formula, space group, system, method, remark, result
BaMnAs₂O₈, C2/m, "neutral vacant As site, 36-site supercell", HSE, not the ground state; doubtful, average nearest-neighbor outward relaxation at the defect site -0.382 Å; largest displacement of a host atom 1.716 Å
MgPb₇Se₈, C2/m, -, r²SCAN, -, a-axis lattice constant 28.23 Å; b 4.305 Å; unit-cell parameter c 7.508 Å; density 7.692 g/cc; mean distance to the closest neighbouring atom 2.960 Å; angle between the a and c axes of the conventional cell 94.74 deg
2H-CdI2, P-3m1, "sheet, 3 layers", r2SCAN+rVV10, -, electron affinity 3.82 eV
RbScGeBr₆, P312, -, sX-LDA, -, "computed direct gap Eg,dir 3.716 eV"